Computed values

1. rhombohedral Ag2PdMg4 [R-3m, No. 166], Hg incorporated on the Ag sublattice (Hg_Ag), 1 out of 8: HSE06 substitution energy -0.27 eV
2. Fe2O3 [R-3c], P substituting for O, 1 in 24: r²SCAN substitution energy -0.43 eV
3. orthorhombic CaTiO3 [Pnma], Y substituting for Ca, 1 in 8: LDA (remark: doubtful: it includes the strain energy of another functional's geometry) substitution energy -1.23 eV
4. orthorhombic La5Si3O [Fmmm, No. 69], N incorporated on the O sublattice (N_O), 1 out of 4: SevenNet-0 (machine-learned potential) substitution energy 3.03 eV
5. TiNbCN [I41md], Ta substituting for Nb, 1 in 8: r2SCAN+SOC (remark: doubtful: it includes the strain energy of another functional's geometry) substitution energy -0.10 eV
6. tetragonal Co2IrNb [P4/mmm, No. 123], Ni incorporated on the Co sublattice (Ni_Co), 1 out of 16: MACE-MPA-0 (machine-learned potential) substitution energy -0.22 eV
7. alpha-MoNiO4, Pd incorporated on the Ni sublattice (Pd_Ni) (site 2 of 2), 1 out of 4: r2SCAN+rVV10 substitution energy 2.69 eV
8. triclinic W2La2O9 [P-1, No. 2], Rh incorporated on the W sublattice (Rh_W) (6-fold site), 1 out of 4: r2SCAN+rVV10 (remark: doubtful: it includes the strain energy of another functional's geometry) substitution energy 8.33 eV
9. trigonal Ga4In2As3Sb3 [P31m, No. 157], Cd incorporated on the In sublattice (Cd_In), 1 out of 6: r²SCAN substitution energy 0.51 eV
10. Ba5V5O14 [P-3m1], As substituting for O (2-fold site), 1 in 14: TM (remark: doubtful: it includes the strain energy of another functional's geometry) substitution energy 4.26 eV
11. cubic Hg3PbTe4 [P-43m, No. 215], In incorporated on the Pb sublattice (In_Pb), 1 out of 4: MACE-MPA-0 (machine-learned potential) substitution energy -0.32 eV
12. rhombohedral Sb2Se2Te [R3m, No. 160], Bi incorporated on the Sb sublattice (Bi_Sb) (next to 6 Se), 1 out of 14: rVV10 substitution energy -0.34 eV